Computed values

We ran r²SCAN+rVV10 on one Ga atom on suspended single-layer 1T-SnS2 with a closest-spaced pair of V_S, one per face (adsorbed state, relaxed) and found that its Bader charge of Ga is 0.57 e, its shortest Ga-S distance is 2.60 Å and its shortest Ga-Sn distance is 3.01 Å. We ran r2SCAN on the (H(i)–C(O)) defect complex in β-Ga2O3 (q = +1, 3-fold coordinated O site, host O–Ga bond lengths 1.84–1.94 Å) and found that its Bader charge of Ga (mean over 2 atoms 3.8 Å from the defect's centre) is 1.90 e and its Bader charge of O (one atom 4.0 Å from the defect's centre) is -1.28 e. We ran r2SCAN on the Sb(Ga) defect in wurtzite GaN in P63mc, #186 (charge +2, atom: Ga with 4 N at 1.92 to 2.01 Å, 3.3 Å from the defect) and found that its Bader charge of Ga (ground state) is 1.62 e and its change in the Bader charge of Ga (from the perfect crystal) is 0.01 e. When a surface Ga atom (bonded to 5 O; 4.4 Å below the adsorbate-free surface's top heavy atom) beside reacted H2S (split into SH (on Zn) and H (on O)) on a-InGaZnO4 (6.9 OH/nm²) (0.86 nm⁻² coverage) is calculated with r²SCAN on r²SCAN+rVV10 geometries (remark: one small patch, and a learned potential made the glass; the surface is metastable, as it has a lower form; other products may be lower), the Bader charge of Ga (ground state) is 1.92 e and the Bader charge of Ga (with the core hole, counting its charge) is 2.30 e. When Ga interstitial migration in NiSi in Pnma, #62 (lattice constants ordered as b < a < c) is calculated with r2SCAN, the Bader charge of Ga (in the lowest state) is 0.39 e, the magnetic moment of Ga (in the lowest state) is 0.0 μB, the relaxation volume (in the lowest state) is 20.7 Å³, the shortest Ga-Ni distance (in the lowest state) is 2.38 Å and the shortest Ga-Si distance (in the lowest state) is 2.44 Å. We ran r2SCAN on the (Ge(Si)–Ga(Si)) defect complex in low quartz (SiO2) (charge -1, atom: Ga with 4 O at 1.81 to 1.83 Å, part of the defect) and found that its Bader charge of Ga (ground state) is 1.99 e. When gallium replacing rhodium at the intrinsic stacking fault on the (111) plane in Rh in Fm-3m, #225 is calculated with r2SCAN, the Bader charge of Ga (on the site nearest the fault plane) is 0.68 e, the distance from Ga to its nearest atom (on the site nearest the fault plane) is 2.683 Å, the Bader charge of Ga (far from the fault) is 0.68 e, the distance from Ga to its nearest atom (far from the fault) is 2.682 Å and the relaxation volume (far from the fault) is 0.2 Å³. When substitutional Ga on the Ta site in amorphous Ta36Si14N50 (mean of the per-site values) is calculated with r2SCAN (remark: a learned potential made the glass), the Bader charge of Ga is 0.82 e, the Bader volume of Ga is 11.9 Å³, the magnetic moment of Ga is 0.0 μB and the distance from Ga to its nearest atom is 2.04 Å. We ran r2SCAN on the H(i) defect in zinc-blende GaAs (q = -1) and found that its Bader charge of Ga (one atom 1.7 Å from the defect's centre) is 0.76 e, its Bader charge of Ga (mean over 3 atoms 2.5 Å from the defect's centre) is 0.70 e, its Bader charge of As (mean over 6 atoms 2.9 Å from the defect's centre) is -0.66 e, its Bader charge of As (one atom 4.6 Å from the defect's centre) is -0.62 e and its Bader charge of Ga (mean over 4 atoms 4.7 Å from the defect's centre) is 0.67 e. We ran r2SCAN on W-site Ga at the energy barrier top for 1/2[11-1] shear on (112) in W in Im-3m, #229 and found that its Bader charge of Ga (on the site nearest the fault plane) is -0.17 e, its distance from Ga to its nearest atom (on the site nearest the fault plane) is 2.686 Å, its Bader charge of Ga (far from the fault) is -0.05 e, its distance from Ga to its nearest atom (far from the fault) is 2.766 Å and its relaxation volume (far from the fault) is -1.3 Å³. We ran r2SCAN on the As(i) defect in CuAu-type InGaAs2 (In and Ga in alternate (001) planes (the real alloy is mostly random), charge +1, atom: Ga with 3 As at 2.33 to 2.39 Å, part of the defect) and found that its Bader charge of Ga (ground state) is 0.58 e and its change in the Bader charge of Ga (from the perfect crystal) is -0.10 e. We ran r2SCAN on an extra Ga atom in amorphous sp²-bonded BN (charge +1, mean over cells) (remark: the glass is a bond-switching model) and found that its Bader charge of Ga (at the start of migration) is 0.93 e, its net spin moment (at the start of migration) is 0 μB, its distance from Ga to its nearest atom (at the start of migration) is 2.01 Å and its strain energy of the glass (at the start of migration) is -0.01 eV.